First-principles data

## RbPrSe2 (0001) covered by silica (101) [P41212]
r2SCAN+rVV10 with HSE06 band edges results
remark: 4f levels left out
valence offset (film less substrate): -4.95 eV
conduction offset (film less substrate): 0.0928 eV

## yttrium scandate (110) covered by sodium bismuthate (0001)
r2SCAN+rVV10 with HSE06 band edges results
valence offset (film less substrate): -1.89 eV
conduction offset (film less substrate): -5.56 eV

## Fm-3m SrO(100) on Fm-3m LaN(100), fit 2
r2SCAN+rVV10 with HSE06 band edges results
valence offset (film less substrate): -2.37 eV
conduction offset (film less substrate): 1.76 eV

## calcium titanium silicate (100) covered by GST (0001)
r2SCAN+rVV10 with HSE06 band edges results
valence offset (film less substrate): 3.45 eV
conduction offset (film less substrate): -0.954 eV

## BaHfN2 (001) covered by silver aluminum sulfide (101)
r2SCAN+rVV10 with HSE06 band edges results
valence offset (film less substrate): -1.79 eV
conduction offset (film less substrate): -0.739 eV

## silicon (100) covered by barium orthoplumbate (001)
r2SCAN+rVV10 with HSE06 band edges results
valence offset (film less substrate): -2.70 eV
conduction offset (film less substrate): -1.41 eV

## magnesium fluoride (110) covered by cubic cadmium selenide (110)
r2SCAN+rVV10 with HSE06 band edges results
valence offset (film less substrate): 5.22 eV
conduction offset (film less substrate): -3.02 eV

## Fm-3m Na2O(111) on Fm-3m CeO2(111)
r2SCAN+rVV10 with HSE06 band edges results
valence offset (film less substrate): 0.741 eV
conduction offset (film less substrate): 0.855 eV

## F-43m BP(110) on Fdd2 Ba3P4(100)
r2SCAN+rVV10 with HSE06 band edges results
valence offset (film less substrate): -0.493 eV
conduction offset (film less substrate): 0.387 eV

## tantalum(V) nitride (001) covered by barium telluride (100)
r2SCAN+rVV10 with HSE06 band edges results
valence offset (film less substrate): 0.858 eV
conduction offset (film less substrate): 0.666 eV

## barium fluoride (110) covered by yttrium oxide (110)
r2SCAN+rVV10 with HSE06 band edges results
valence offset (film less substrate): 2.88 eV
conduction offset (film less substrate): -0.273 eV

## cubic cadmium selenide (110) covered by strontium sulfide (100), fit 3
r2SCAN+rVV10 with HSE06 band edges results
valence offset (film less substrate): 0.149 eV
conduction offset (film less substrate): 2.17 eV

## GST124 (0001) covered by hafnium oxide (010) [Pbca]
r2SCAN+rVV10 with HSE06 band edges results
valence offset (film less substrate): -3.51 eV
conduction offset (film less substrate): 2.27 eV

## TiPtGe (100) covered by indium arsenide (100), fit 3
r2SCAN+rVV10 with HSE06 band edges results
valence offset (film less substrate): 0.409 eV
conduction offset (film less substrate): -0.804 eV

## KErTe2 (10-11) covered by cadmium cyanamide (01-12)
r2SCAN+rVV10 with HSE06 band edges results
remark: 4f levels left out
valence offset (film less substrate): -0.511 eV
conduction offset (film less substrate): 1.44 eV

## I-42d SiO2(001) on R-3c Ga2O3(10-11), fit 2
r2SCAN+rVV10 with HSE06 band edges results
valence offset (film less substrate): -0.470 eV
conduction offset (film less substrate): 2.72 eV
measured: the interface of Ga2O3 with SiO2: conduction band offset = 2.9 eV (SiO2's edge is the higher, XPS); the interface of Ga2O3 with SiO2 (amorphous): valence band offset = 0.43 eV (Ga2O3's edge is the higher, film, PEALD SiO2 deposited at 300 °C, XPS)

## AlInAs2 (100) [zincblende (110)] covered by BaMg2Sb2 (0001)
r2SCAN+rVV10 with HSE06 band edges results
valence offset (film less substrate): 0.305 eV
conduction offset (film less substrate): 0.0734 eV

## F-43m CdSe(110) on C2/c Bi2Ti4O11(201)
r2SCAN+rVV10 with HSE06 band edges results
valence offset (film less substrate): 1.51 eV
conduction offset (film less substrate): -0.661 eV

## orthorhombic barium titanate (100) covered by zinc selenide (100), fit 2
r2SCAN+rVV10 with HSE06 band edges results
valence offset (film less substrate): 1.81 eV
conduction offset (film less substrate): 0.632 eV

## cubic cadmium selenide (110) covered by Si3Ge (112) [diamond structure (110)]
r2SCAN+rVV10 with HSE06 band edges results
valence offset (film less substrate): 1.70 eV
conduction offset (film less substrate): 1.14 eV

## Fm-3m CaF2(111) on P63/mmc WS2(0001)
r2SCAN+rVV10 with HSE06 band edges results
valence offset (film less substrate): -4.46 eV
conduction offset (film less substrate): 3.53 eV

## copper aluminum ditelluride (110) covered by lead zirconate (100), fit 2
r2SCAN+rVV10 with HSE06 band edges results
valence offset (film less substrate): -1.12 eV
conduction offset (film less substrate): 0.307 eV

## germanium (110) covered by sodium hydride (100), fit 2
r2SCAN+rVV10 with HSE06 band edges results
valence offset (film less substrate): -1.95 eV
conduction offset (film less substrate): 2.27 eV

## CdZnTe2 (100) [zincblende (110)] covered by Si3Ge (112) [diamond structure (110)]
r2SCAN+rVV10 with HSE06 band edges results
valence offset (film less substrate): 0.727 eV
conduction offset (film less substrate): 0.0226 eV